Computed values

Compound, Symmetry, System, Functional, Result
MnSn2, I4/mcm, +2.4% biaxial strain in the (110) plane, mBEEF, theoretical energy band gap 0.00 eV
Cd3BaO4, Cmmm, -, r2SCAN meta-GGA, mean atomic volume 15.0 Å^3/atom
Nb-Sn compound Nb₂Sn, #194, -, DFT (PBEsol), lowest optical phonon frequency at Γ (imaginary shown as negative) -87.60 cm⁻¹
Ni-Al-Sn compound NiAlSn, #216, on the lattice of NiAlGe, DFT-LDA, net magnetization 0.00 μ_B/atom